First-principles data

Crystal  Symmetry  Theory  Result
AgIn3P2Te2  P-4m2  r2SCAN+rVV10  average phonon frequency of the Ag atoms 83 cm⁻¹; average phonon frequency of the In atoms 118 cm⁻¹; average phonon frequency of the P atoms 280 cm⁻¹; average phonon frequency of the Te atoms 113 cm⁻¹
BTe  R-3m  r2SCAN+rVV10  average phonon frequency of the B atoms 566 cm⁻¹; average phonon frequency of the Te atoms 137 cm⁻¹